formula & system & functional & nonlocal vdW term of the adsorption energy [eV] \\
\hline
O3/GaP(110) adsorption system with a bare substrate & coverage 0.80 per nm², reacted: split into O (on Ga and P), PO (with P from the surface, on Ga) and O (on Ga), 2 O-O bonds opened & r2SCAN+rVV10 & -0.15 \\